{"compound": "Ca2Ir3Si", "space_group": "#166", "system": "neutral Ir_{Si}, relative to the pure elements, supercell of 24 atoms", "method": "PBEsol", "ΔEf [eV]": 1.34}
{"compound": "Mn2Ni9Sb", "space_group": "P4/mmm", "system": "neutral Ni vacancy (site 3 of 4), 48-atom cell, from the pure elements", "method": "r2SCAN", "remark": "doubtful: it includes the strain energy of another functional's geometry", "ΔEf [eV]": 2.04}